Computed values

| Crystal | System | Theory | Remark | Result |
|---|---|---|---|---|
| a free-standing (101) film of 8 cation layers cut from non-polar orthorhombic (Pbcn) ZrO2 | indexed on a 5.0 × 5.6 × 5.2 Å cell, with 3 H2O taken up on each face per 41 Å² cell | one-shot HSE06 on r2SCAN+rVV10 orbitals and geometries | not checked against measurements; the Pbcn crystal isn't quite a minimum; sensitive to the arrangement of H; the k-mesh can miss a band edge | electron affinity measured from the bulk E$_{C}$ to the mean of the two surface vacuum levels 1.09 eV |
| antipolar Pbca Hf$_{0.5}$Zr$_{0.5}$O$_{2}$ (211) slab in vacuum (3 cation layers) | Miller indices referred to a 10.0 × 5.2 × 5.1 Å cell, alternating Hf and Zr planes, clean surface | one-shot HSE06 on r2SCAN+rVV10 orbitals and geometries | not checked against measurements; the k-mesh can miss a band edge | electron affinity measured from the bulk E$_{C}$ to the mean of the two surface vacuum levels 2.54 eV |
| freestanding (010)-oriented HfO$_{2}$ thin film 6 cation layers thick, cut from the ferroelectric orthorhombic Pca2_1 phase | top and bottom surfaces each with 3 adsorbed H$_{2}$O per 26 Å² cell, polar direction c | HSE06 on r2SCAN+rVV10 geometries | not checked against measurements; some molecules are loosely bound and turn easily; sensitive to the arrangement of H; the k-mesh can miss a band edge | E$_{EA}$ from the bulk CB edge on the high-vacuum-level side of the film 1.08 eV; electron affinity from the bulk CBM at the surface with the lower vacuum level 1.04 eV |
| a free-standing (111) film of 3 cation layers cut from brookite (Pbca) TiO2 | indexed on a 9.2 × 5.4 × 5.1 Å cell, bare | one-shot HSE06 on r2SCAN+rVV10 orbitals and geometries | not checked against measurements; one-shot gaps come out too wide in this compound; the k-mesh can miss a band edge | average electron affinity (EA) of the top and bottom surfaces 3.77 eV; calculated electronic band gap (counting any surface states) 4.52 eV |
| a free-standing (110) film of 16 cation layers cut from rock salt (Fm-3m) ZnO | bare | r2SCAN+rVV10 | not checked against measurements; the k-mesh can miss a band edge | electron affinity measured from the bulk E$_{C}$ to the mean of the two surface vacuum levels 4.08 eV |
| unsupported 3-cation-layer slab model of the rutile (P42/mnm) SnO$_{2}$ (100) surface | zero adsorbate coverage | one-shot HSE06 on r2SCAN+rVV10 orbitals and geometries | not checked against measurements; a one-shot gap may be too wide; the k-mesh can miss a band edge | electron affinity measured from the bulk E$_{C}$ to the mean of the two surface vacuum levels 6.28 eV |
| substrate-free film of 10 cation layers cut parallel to (0001) from a wurtzite-type AlN crystal (P63mc) | 3 each of F⁻ and H⁺ adsorbed on the positive and negative surfaces, respectively, per 2×2 cell of 33 Å² | one-shot HSE06 on r2SCAN+rVV10 orbitals and geometries | not checked against measurements; sensitive to the arrangement of H; the k-mesh can miss a band edge | E$_{ea}$ relative to the bulk conduction-band edge (positively polarised face) 5.17 eV; electron affinity of the P− face measured from the bulk E$_{C}$ -1.35 eV |
| freestanding (0001)-oriented α-Al$_{2}$O$_{3}$ (corundum structure, R-3c) film 8 cation layers thick | indices referred to a 4.8 × 4.8 × 13.0 Å cell, 1 × (2 N substituting for 3 O) per 20 Å² surface cell on each side | one-shot HSE06 on r2SCAN+rVV10 orbitals and geometries | not checked against measurements; it may have no barrier to the lower form; only metastable; the k-mesh can miss a band edge | E$_{EA}$ from the bulk CB edge on the high-vacuum-level side of the film 1.47 eV; electron affinity from the bulk CBM at the surface with the lower vacuum level 0.26 eV |
| substrate-free film of 6 cation layers cut parallel to (10-10) from a wurtzite-type GaN crystal (P63mc) | (2×1) surface cell of 33 Å², 1 NH$_{3}$ adsorbed per side | one-shot HSE06 on r2SCAN+rVV10 orbitals and geometries | not checked against measurements; sensitive to the arrangement of H; the k-mesh can miss a band edge | electron affinity measured from the bulk E$_{C}$ to the mean of the two surface vacuum levels 2.79 eV |
| isolated MgO(100) slab of 8 cation planes built from the B1 (Fm-3m) phase | bare slab subjected to a biaxial strain of -2% | one-shot HSE06 on r2SCAN+rVV10 orbitals and geometries | not checked against measurements; the k-mesh can miss a band edge | electron affinity measured from the bulk E$_{C}$ to the mean of the two surface vacuum levels -0.68 eV |